Hf<sub>2</sub>ZrIn<sub>3</sub> (Cmmm, orthorhombic) was studied in MACE-MPA-0 (machine-learned potential) (remark: without LO-TO splitting), where its highest phonon wavenumber at q = 0 (without LO–TO splitting) equals 161 cm^-1.

Within PET-OMat-S (machine-learned potential), Ru5Ni (R32) (remark: without LO-TO splitting) is found to have a highest phonon wavenumber at q = 0 (without LO–TO splitting) of 252 cm^-1.

Sr4Ag (I4/m) was studied in DFT (PBEsol) (remark: without LO-TO splitting), where its highest phonon wavenumber at q = 0 (without LO–TO splitting) equals 112 cm^-1.

Cs2MoOBr5 (I4mm) was studied in PET-OMat-S+D3(BJ) (machine-learned potential) (remark: without LO-TO splitting), where its highest phonon wavenumber at q = 0 (without LO–TO splitting) equals 871 cm^-1.

CaMg<sub>4</sub>Ag<sub>2</sub> (P4<sub>2</sub>/mnm, tetragonal) was studied in DFT (PBEsol) (remark: without LO-TO splitting), where its highest phonon wavenumber at q = 0 (without LO–TO splitting) equals 302 cm^-1.

Within PET-OMAD-S (machine-learned potential), Rh<sub>2</sub>In<sub>9</sub> (P2<sub>1</sub>/c, monoclinic) (remark: without LO-TO splitting) is found to have a highest phonon wavenumber at q = 0 (without LO–TO splitting) of 218 cm^-1.

Within DFT (PBEsol), MgZn4O5 (Immm) (remark: without LO-TO splitting) is found to have a highest phonon wavenumber at q = 0 (without LO–TO splitting) of 525 cm^-1.

Within PET-OMAD-S (machine-learned potential), Ca<sub>4</sub>AgCuN<sub>2</sub> (Amm2, orthorhombic) (remark: without LO-TO splitting) is found to have a highest phonon wavenumber at q = 0 (without LO–TO splitting) of 459 cm^-1.

Within DFT (PBEsol), Fe<sub>2</sub>Al (I4/mmm, tetragonal) (remark: doubtful: it relaxed to a cell whose proportions differ from the given one's by over 8%; without LO-TO splitting) is found to have a highest phonon wavenumber at q = 0 (without LO–TO splitting) of 345 cm^-1.

Within MACE-MPA-0 (machine-learned potential), BaMn<sub>3</sub>As<sub>3</sub> (P6<sub>3</sub>/m, hexagonal) (remark: without LO-TO splitting) is found to have a highest phonon wavenumber at q = 0 (without LO–TO splitting) of 300 cm^-1.

Within PET-OMAD-S (machine-learned potential), YPt<sub>2</sub>Pd<sub>3</sub> (R-3m, rhombohedral) (remark: without LO-TO splitting) is found to have a highest phonon wavenumber at q = 0 (without LO–TO splitting) of 217 cm^-1.

Within DFT (PBEsol), YHfSb (P4/nmm) (remark: without LO-TO splitting) is found to have a highest phonon wavenumber at q = 0 (without LO–TO splitting) of 183 cm^-1.

Al2V2O7 (C2/c) was studied in DFT (PBEsol) (remark: without LO-TO splitting), where its highest phonon wavenumber at q = 0 (without LO–TO splitting) equals 906 cm^-1.

V4AlSe8 (F-43m) was studied in PET-OMat-S (machine-learned potential) (remark: without LO-TO splitting), where its highest phonon wavenumber at q = 0 (without LO–TO splitting) equals 349 cm^-1.

CsK<sub>2</sub>Cl<sub>3</sub> (Immm, orthorhombic) was studied in PET-MAD-S 1.6 (machine-learned potential) (remark: without LO-TO splitting), where its highest phonon wavenumber at q = 0 (without LO–TO splitting) equals 161 cm^-1.

Within DFT (PBEsol), ScNiSn (F-43m, cubic) (remark: without LO-TO splitting) is found to have a highest phonon wavenumber at q = 0 (without LO–TO splitting) of 228 cm^-1.

Within MACE-MPA-0 (machine-learned potential), MoRuGe (P-6m2, hexagonal) (remark: without LO-TO splitting) is found to have a highest phonon wavenumber at q = 0 (without LO–TO splitting) of 247 cm^-1.

Within SevenNet-0 (machine-learned potential), Rb<sub>2</sub>MgHF<sub>3</sub> (Immm, orthorhombic) (remark: without LO-TO splitting) is found to have a highest phonon wavenumber at q = 0 (without LO–TO splitting) of 1025 cm^-1.

Within DFT (PBEsol), TaAl<sub>6</sub> (I4/mmm, tetragonal) (remark: without LO-TO splitting) is found to have a highest phonon wavenumber at q = 0 (without LO–TO splitting) of 327 cm^-1.

ScBiSe (P4/nmm, tetragonal) was studied in PET-OMAD-S (machine-learned potential) (remark: without LO-TO splitting), where its highest phonon wavenumber at q = 0 (without LO–TO splitting) equals 233 cm^-1.

Within DFT (PBEsol), La<sub>2</sub>Pd<sub>4</sub>P<sub>3</sub> (I-4m2, tetragonal) (remark: without LO-TO splitting) is found to have a highest phonon wavenumber at q = 0 (without LO–TO splitting) of 382 cm^-1.

LaIrAuGa2 (P4/nmm) was studied in MACE-MPA-0 (machine-learned potential) (remark: without LO-TO splitting), where its highest phonon wavenumber at q = 0 (without LO–TO splitting) equals 212 cm^-1.

Within SevenNet-l3i5 (machine-learned potential), MnFeGe (Pmmn, orthorhombic) (remark: without LO-TO splitting) is found to have a highest phonon wavenumber at q = 0 (without LO–TO splitting) of 268 cm^-1.

V3AgS6 (R-3) was studied in r2SCAN meta-GGA (remark: without LO-TO splitting), where its highest phonon wavenumber at q = 0 (without LO–TO splitting) equals 442 cm^-1.